Simulation summary

Formula; Symmetry; System; Theory; Remark; Result
BiRbO3; #227; -; r²SCAN; -; formation energy from the elements -1.23 eV atom⁻¹
ordered Hf1.5Zr0.5O3; #35; -; r²SCAN; -; "crystal density 10.86 g/cm3; energy above the lowest-energy combination of other phases 99 meV/atom; cohesive energy 7.52 eV atom⁻¹; DOS at the Fermi level 0.13 per eV per atom"
Hg2AgBS4; #31; (010) face; r²SCAN; -; surface formation energy 0.23 J m-2
Th3InN; Pm-3m; -; r²SCAN; -; K_0 99 GPa
Nb2Ta2C3As; #194; -; r²SCAN; -; formation energy from the elements -0.70 eV atom⁻¹
SrRb2F4; #55; (221) face; r2SCAN+rVV10; -; surface formation energy 0.48 J m-2
Ga2Nb; #141; -; r²SCAN; -; formation energy from the elements -0.34 eV atom⁻¹
ordered In1.5Ga0.5O3; #33; (001) face; r²SCAN; may be polar; surface formation energy 1.46 J m-2
geikielite (magnesium metatitanate); -; -; r2SCANh; -; magnetic moment per atom 0.00 μB per atom
Rb3SiH3S2; #108; -; HSE06; -; formation energy from the elements -0.70 eV atom⁻¹
Sc15CuO24; #148; -; r²SCAN; the magnetic order is undecided; "largest local moment 1.00 Bohr magnetons; μ_0M 0.05 T"
AgTlS; #62; (210) face; r²SCAN; -; surface formation energy 0.29 J m-2
Ti4Li2N5; #12; -; r²SCAN; -; "shear elastic modulus 116 GPa; elastic modulus (E) 279 GPa"
AlTe (aluminum monotelluride); #194; -; DD-RSH-CAM with spin-orbit coupling; -; calculated electronic band gap 1.90 eV
HfNa2TeO6; #14; (001) face; r²SCAN; may be polar; surface formation energy 1.67 J m-2
SrLaInSeS3; Pmc21; -; r2SCAN+rVV10; -; "shear elastic modulus 30 GPa; elastic modulus (E) 77 GPa"